Calculations on Cs₂Ti₃O₇ (space group P4̄2₁m, no. 113) with a learned potential, harmonic, on a structure that the potential relaxed and DFT didn't yield a lowest optical phonon at Γ (negative if imaginary) by a learned potential of 37 cm⁻¹, a highest phonon at Γ without the LO shift by a learned potential of 915 cm⁻¹, a lowest phonon among the waves that double the cell (negative if imaginary) by a learned potential of 36 cm⁻¹, a most imaginary phonon (negative, or 0 if there is none) by a learned potential of 0 cm⁻¹, a top of the phonon spectrum by a learned potential of 969 cm⁻¹ and a mean phonon frequency by a learned potential of 339 cm⁻¹.

With a learned potential, harmonic, on a structure that the potential relaxed and DFT didn't, we obtain for Ba₄HgGa (space group P4/mmm, no. 123) a lowest optical phonon at Γ (negative if imaginary) by a learned potential of 23 cm⁻¹, a highest phonon at Γ without the LO shift by a learned potential of 108 cm⁻¹, a lowest phonon among the waves that double the cell (negative if imaginary) by a learned potential of 14 cm⁻¹, a most imaginary phonon (negative, or 0 if there is none) by a learned potential of 0 cm⁻¹, a top of the phonon spectrum by a learned potential of 115 cm⁻¹ and a mean phonon frequency by a learned potential of 66 cm⁻¹.

Calculations on CaTc₂P₂ (space group I4/mmm, no. 139) with PET-OMat, harmonic (on a structure that the potential relaxed and DFT didn't) yield a lowest optical phonon at Γ (negative if imaginary) by a learned potential of 155 cm⁻¹, a highest phonon at Γ without the LO shift by a learned potential of 366 cm⁻¹, a lowest phonon among the waves that double the cell (negative if imaginary) by a learned potential of 78 cm⁻¹, a most imaginary phonon (negative, or 0 if there is none) by a learned potential of 0 cm⁻¹, a top of the phonon spectrum by a learned potential of 378 cm⁻¹ and a mean phonon frequency by a learned potential of 233 cm⁻¹.

Calculations on Mo₂H₃ (space group P3̄m1, no. 164) with PET-MAD, harmonic (on a structure that the potential relaxed and DFT didn't) yield a lowest optical phonon at Γ (negative if imaginary) by a learned potential of 184 cm⁻¹, a highest phonon at Γ without the LO shift by a learned potential of 1361 cm⁻¹, a lowest phonon among the waves that double the cell (negative if imaginary) by a learned potential of 100 cm⁻¹, a most imaginary phonon (negative, or 0 if there is none) by a learned potential of 0 cm⁻¹, a top of the phonon spectrum by a learned potential of 1361 cm⁻¹ and a mean phonon frequency by a learned potential of 733 cm⁻¹.

With a learned potential, harmonic, on a structure that the potential relaxed and DFT didn't, we obtain for Co2NiBe3 (space group Cmcm) (element: Ni) a lowest optical phonon at Γ (negative if imaginary) by a learned potential of 148 cm⁻¹, a highest phonon at Γ without the LO shift by a learned potential of 518 cm⁻¹, a lowest phonon among the waves that double the cell (negative if imaginary) by a learned potential of 103 cm⁻¹, a most imaginary phonon (negative, or 0 if there is none) by a learned potential of 0 cm⁻¹, a top of the phonon spectrum by a learned potential of 522 cm⁻¹ and a mean phonon frequency by a learned potential of 356 cm⁻¹.

With a learned potential, harmonic, on a structure that the potential relaxed and DFT didn't, we obtain for Ba₂AgAuPb₆ (space group Amm2, no. 38) (element: Ba) a lowest optical phonon at Γ (negative if imaginary) by a learned potential of 21 cm⁻¹, a highest phonon at Γ without the LO shift by a learned potential of 143 cm⁻¹, a lowest phonon among the waves that double the cell (negative if imaginary) by a learned potential of 18 cm⁻¹, a most imaginary phonon (negative, or 0 if there is none) by a learned potential of 0 cm⁻¹, a top of the phonon spectrum by a learned potential of 144 cm⁻¹ and a mean phonon frequency by a learned potential of 71 cm⁻¹.

Calculations on Ta₃O₇F (space group Cmmm, no. 65) with a learned potential, harmonic, on a structure that the potential relaxed and DFT didn't yield a lowest optical phonon at Γ (negative if imaginary) by a learned potential of -130 cm⁻¹, a highest phonon at Γ without the LO shift by a learned potential of 909 cm⁻¹, a lowest phonon among the waves that double the cell (negative if imaginary) by a learned potential of -89 cm⁻¹, a most imaginary phonon (negative, or 0 if there is none) by a learned potential of -130 cm⁻¹ and a top of the phonon spectrum by a learned potential of 1068 cm⁻¹.

Calculations on potassium tetratungstate (space group P6, no. 168) with a learned potential, harmonic, on a structure that the potential relaxed and DFT didn't yield a lowest optical phonon at Γ (negative if imaginary) by a learned potential of 31 cm⁻¹, a highest phonon at Γ without the LO shift by a learned potential of 1008 cm⁻¹, a lowest phonon among the waves that double the cell (negative if imaginary) by a learned potential of -54 cm⁻¹, a most imaginary phonon (negative, or 0 if there is none) by a learned potential of -54 cm⁻¹ and a top of the phonon spectrum by a learned potential of 1052 cm⁻¹.

Calculations on CsTe₄ (space group P2₁/c, no. 14) with a learned potential, harmonic, on a structure that the potential relaxed and DFT didn't yield a lowest optical phonon at Γ (negative if imaginary) by a learned potential of 19 cm⁻¹, a highest phonon at Γ without the LO shift by a learned potential of 192 cm⁻¹, a lowest phonon among the waves that double the cell (negative if imaginary) by a learned potential of 8 cm⁻¹, a most imaginary phonon (negative, or 0 if there is none) by a learned potential of 0 cm⁻¹, a top of the phonon spectrum by a learned potential of 192 cm⁻¹ and a mean phonon frequency by a learned potential of 80 cm⁻¹.

Calculations on Zr3AuH2 (space group P42/mmc) (element: H) with PET-MAD, harmonic (on a structure that the potential relaxed and DFT didn't) yield a lowest optical phonon at Γ (negative if imaginary) by a learned potential of 67 cm⁻¹, a highest phonon at Γ without the LO shift by a learned potential of 1392 cm⁻¹, a lowest phonon among the waves that double the cell (negative if imaginary) by a learned potential of 41 cm⁻¹, a most imaginary phonon (negative, or 0 if there is none) by a learned potential of 0 cm⁻¹, a top of the phonon spectrum by a learned potential of 1404 cm⁻¹ and a mean phonon frequency by a learned potential of 461 cm⁻¹.

Calculations on CsCaN₃Cl₂ (space group Pnma, no. 62) with a learned potential, harmonic, on a structure that the potential relaxed and DFT didn't yield a lowest optical phonon at Γ (negative if imaginary) by a learned potential of -12 cm⁻¹, a highest phonon at Γ without the LO shift by a learned potential of 2179 cm⁻¹, a lowest phonon among the waves that double the cell (negative if imaginary) by a learned potential of 12 cm⁻¹ and a top of the phonon spectrum by a learned potential of 2205 cm⁻¹.